r2SCAN+rVV10 run on hexagonal La5Sn3Se (11-22) surface (No. 193) finished: WF = 3.1 eV
HSE run on monoclinic ThCN (No. 12) finished: calculated band gap = 2.6 eV
r²SCAN run on tetragonal CsAg2Se2 (001) surface (No. 139), slab: large finished: adsorption energy of COOH calculated with the r²SCAN functional = -1.08 eV
r²SCAN run on cubic Sc7C2O6 (No. 225) finished: enthalpy of formation = -2.9 eV atom⁻¹
r²SCAN run on tetragonal La2Co14B (No. 136) finished: highest magnetic moment on any atom = 1.94 μB, magnetic polarization J = 1.17 T, magnitude of the spin polarisation of the Fermi-level density of states = 56 %, energy of the lowest non-ferromagnetic order relative to the ferromagnetic state = 25 meV per magnetic atom [experiment: saturation magnetisation 0.74 T (powder, 300 K)]
r²SCAN run on Ti12Rh8Au5 (I4/mmm) finished: calculated band gap = 0.0 eV
r2SCANh run on hexagonal Ge2MoN4 (No. 187) finished: calculated band gap = 1.3 eV
r²SCAN run on Ti3W (P21/m), interstitial O finished: binding energy E_b of one inserted O atom = 6.27 eV, excess volume of the cell with one added O atom over the pristine cell = 3.8 Å³, O-induced change in net cell magnetic moment (one atom added) = 0.40 μB